{"formula": "tetragonal Cr2TeO6", "sg": "P42/mnm", "case": "(0 0 1)-oriented surface, film thickness 18.3 Å", "xc": "PBEsol", "γ_surf [J/m²]": 0.71}
{"formula": "ZrTiB4", "sg": "P6/mmm", "case": "(11-20) surface, 9.3 Å film", "xc": "SevenNet-l3i5 (machine-learned potential)", "γ_surf [J/m²]": 2.73}
{"formula": "monoclinic AlNbO4", "sg": "C2/m", "case": "(110) surface, 3.6 Å film", "xc": "PET-OMAD-S (machine-learned potential)", "γ_surf [J/m²]": 0.78}
{"formula": "hexagonal InSc2Se", "sg": "P63/mmc", "case": "(11-20)-oriented surface, film thickness 5.4 Å", "xc": "HSE06", "remark": "doubtful: it includes the strain energy of another functional's geometry", "γ_surf [J/m²]": 0.97}
{"formula": "tetragonal ZnHg2Te3", "sg": "I-4m2", "case": "(1 0 0)-oriented surface, film thickness 6.7 Å", "xc": "PBEsol", "γ_surf [J/m²]": 0.24}
{"formula": "monoclinic Sc6Se5", "sg": "C2/m", "case": "(1 1 0)-oriented surface, film thickness 10.8 Å", "xc": "HSE06", "remark": "doubtful: it includes the strain energy of another functional's geometry", "γ_surf [J/m²]": 0.93}
{"formula": "orthorhombic ZnSiO3 (zinc metasilicate)", "sg": "Pnc2", "case": "(0 1 0)-oriented surface, film thickness 7.2 Å", "xc": "SevenNet-l3i5+D3(BJ) (machine-learned potential)", "γ_surf [J/m²]": 0.90}
{"formula": "hexagonal CuPt3Sc3Ge2", "sg": "P-62m", "case": "(10-10)-oriented surface, film thickness 22.7 Å", "xc": "HSE06", "remark": "doubtful: it includes the strain energy of another functional's geometry", "γ_surf [J/m²]": 1.85}
{"formula": "orthorhombic IrFe5", "sg": "Cmmm", "case": "(1 0 0)-oriented surface, film thickness 6.1 Å", "xc": "HSE06", "remark": "doubtful: it includes the strain energy of another functional's geometry", "γ_surf [J/m²]": 2.30}
{"formula": "monoclinic B3NPAs", "sg": "Cm", "case": "(0 1 0)-oriented surface, film thickness 4.4 Å", "xc": "r2SCAN+D4", "γ_surf [J/m²]": 1.10}
{"formula": "tetragonal GaTa4B", "sg": "P4/mcc", "case": "(1 0 1)-oriented surface, film thickness 9.6 Å", "xc": "HSE06", "remark": "doubtful: it includes the strain energy of another functional's geometry", "γ_surf [J/m²]": 3.15}
{"formula": "trigonal AlMo2", "sg": "P-3m1", "case": "(10-11)-oriented surface, film thickness 11.0 Å", "xc": "EAM (force field)", "γ_surf [J/m²]": 2.24}
{"formula": "orthorhombic ZrGe (zirconium monogermanide)", "sg": "Cmcm", "case": "(0 1 0)-oriented surface, film thickness 10.1 Å", "xc": "HSE06", "remark": "doubtful: it includes the strain energy of another functional's geometry", "γ_surf [J/m²]": 1.54}
{"formula": "tetragonal Rh2NdB2C", "sg": "I4/mmm", "case": "(1 0 0)-oriented surface, film thickness 3.8 Å", "xc": "PBEsol+SOC", "γ_surf [J/m²]": 2.03}
{"formula": "monoclinic RuTiO3", "sg": "P21/m", "case": "(1 0 0)-oriented surface, film thickness 10.4 Å", "xc": "r2SCAN", "γ_surf [J/m²]": 1.49}
{"formula": "tetragonal ZnIr3Fe2", "sg": "P4/mmm", "case": "(1 1 0)-oriented surface, film thickness 7.6 Å", "xc": "PET-OMat-S (machine-learned potential)", "γ_surf [J/m²]": 2.38}